Calculated properties

With GFN1-xTB (tight binding), we obtain for GeSi₅C₂ (Amm2, no. 38) (at a pressure of 4.5 GPa) a lowest zone-centre optic mode frequency (negative when imaginary) of 50.42 cm-1.
With DFT (PBEsol), we obtain for Rb2TaNbO6 (Imm2) a volume per atom of 13.3 Å³ per atom.
Calculations on Ir2SnGeSe8 (P-1) with LAK (remark: doubtful: it includes the strain energy of another functional's geometry) yield an enthalpy of formation of -0.25 eV/atom.
With DFT (PBEsol), we obtain for Rb₂PbZnF₆ (Fm3̄m, no. 225) (at a pressure of 2.5 GPa) (remark: without LO-TO splitting) a top zone-centre optical mode of 506 cm-1.